Calculated properties

[binary-encounter-Bethe (BEB) theory on Hartree-Fock orbitals with an ωB97M-V threshold] gaseous BH2(CO), name: carbonyldihydridoboron (remark: this method missed its lab check): peak total electron-impact ionization cross section = 5.15 Å²
[r2SCAN on HSE06 geometries] 4H-SiC (P63mc), Cl on C's site next to vanadium (V, which isn't a vacancy) on Si's site, 4H polytype, charge +2, spin 1, on the quasi-cubic site of C and the quasi-cubic site of Si, about C3v symmetry, nucleus: Si with 4 C at 1.85 to 1.93 Å, 2.68 Å from the atom with the most spin, mean of 3 alike (remark: the isotropic part lacks core polarization): isotropic ²⁹Si hyperfine coupling a = -17.1 MHz, axial ²⁹Si hyperfine coupling b (A∥ = a + 2b) = -0.83 MHz
[r2SCAN on HSE06 geometries] monoclinic hafnium(IV) oxide (#14), S_O-W_Hf associate, charge -1, spin 3/2, on the O site with 3 Hf at a mean 2.08 Å, about C1 symmetry, nucleus: Hf with 6 O at 2.09 to 2.21 Å and 1 S at 2.40 Å, 4.39 Å from the atom with the most spin (remark: hardly checked against measurements for such a metal; the isotropic part lacks core polarization): isotropic ¹⁷⁷Hf hyperfine coupling a = 8.84 MHz, axial ¹⁷⁷Hf hyperfine coupling b (A∥ = a + 2b) = 0.54 MHz
[ωB97M-V//ωB97X-D3(BJ)] the gas-phase dissociation AsH(NEtMe)2⁻ → AsH(NEtMe)⁻ + NEtMe (remark: not checked against measurements; the ion is at best metastable): dissociation energy at 0 K = 0.77 eV